We ran ωB97M-V/SMD//B3LYP-D4 on the first transition state in the aqueous cleavage of the Ge-Si bond of GeH2(SiH3)-SiH3 (a cluster model of SiGe) by F⁻ (2 further explicit waters, etchant at 1 mol/L, direct path with no adduct; at this point: Ge-F forms, Ge-O forms and Ge-Si breaks) and found that its intrinsic atomic orbital charge on the central Ge is 0.70 e and its intrinsic atomic orbital charge on the leaving Si is -0.28 e.
When the intermediate in the aqueous cleavage of the Ge-Si bond of Ge(OH)2-Si on an edge of a ten-atom cage cut from silicon and capped with H, as on a (100) face, with Si elsewhere (a cluster model of SiGe) by water (3 further explicit waters, in pure water, direct path with no adduct; at this point: with the bond broken and a new group on the center) is calculated with ωB97M-V/SMD//B3LYP-D4, the intrinsic atomic orbital charge on the central Ge is 1.33 e and the intrinsic atomic orbital charge on the leaving Si is -0.40 e.